First-principles data

formula	space group	system	theory	remark	result
Fr2BaPbF6	R3	-	r²SCAN	-	mean atomic volume 24.0 A^3/atom
PdFeOTe	P4/nmm	-	GGA-PBEsol	-	magnetic moment per atom 0.77 Bohr magnetons per atom
MnPdPt2O6	Cmmm	-	MACE-MPA-0 (machine-learned potential)	not the ground state	speed of sound (shear waves, polycrystal) 2.657 km s⁻¹; Debye temperature from elastic constants 390.4 K
K2BeGeTe4	I-4	+3% equibiaxial strain in (001), other strain components zero	r²SCAN	-	total energy per atom referenced to zero strain 11.95 meV atom⁻¹; average in-plane stress (σxx + σyy)/2 (tensile > 0) 1.735 GPa
LiVS3	Cm	-	HSE	-	theoretical bandgap 1.82 eV
Al2NP	Cm	-	r²SCAN	-	mean atomic volume 14.7 A^3/atom
Cd3WN4	I-42m	-	r²SCAN	-	average electron effective mass 0.72 mₑ
Ta4CuNi2	Cmmm	-	HSEsol	-	mean atomic volume 14.4 A^3/atom
Pd4Al3	Immm	-	HISS	-	electronic DOS in a window of about ±0.4 eV centered on the Fermi energy 0.281 states/eV per atom
Ga2Al2P3Sb	R3m	-	MACE-MPA-0 (machine-learned potential)	-	E_form -0.38 eV/atom
MgPb2SnTe4	C2/m	-	r²SCAN	-	E_form -0.55 eV/atom
K2PbHfTe4	P2/m	-	HSE	-	theoretical lowest direct band-gap energy E_dir 1.009 eV; harmonic average of the effective mass of holes over crystal directions 0.367 mₑ
HgCu3O2	P2	-	r²SCAN	-	average Hg-site bond length (2 nearest neighbors) 2.560 angstrom
Cs3CuF6	P-1	-	SevenNet-l3i5 (machine-learned potential)	doubtful; without LO-TO splitting	top zone-centre optical mode 459 cm⁻¹
Sr3LaY3O9	R3	-	r²SCAN	doubtful	harmonic average of the effective mass of holes over crystal directions 2.282 mₑ
SrLi2SiTe4	I-42m	under biaxial strain of +1.6% in the (001) plane	PBEsol+D3(BJ)	-	total energy per atom referenced to zero strain 2.974 meV atom⁻¹; average in-plane stress (σxx + σyy)/2 (tensile > 0) 1.077 GPa